Computed values

Q: What does rev-vdW-DF2 give for MoO2I* dissociation to MoOI* + O* at the (110) surface of molybdenum (remark: the saddle has no imaginary mode on a rigid slab; an earlier saddle may be higher)?
A: The Mo-O distance in the transition state (breaking bond) is 3.05 Å, the net Bader charge on the adsorbate in the transition state is -2.09 e and the zero-point correction to the forward barrier is -0.01 eV.